Formula, Symmetry, Case, Theory, Result
LuIn2GaO6, R3, "neutral point defect In(Ga), 40-atom supercell, referenced to the pure elements", MACE-MPA-0 (machine-learned potential), defect formation enthalpy ΔHf 0.73 eV
VP2O7, P2_1, -, PBE, mean V–neighbor distance (6 nearest neighbors) 1.933 angstrom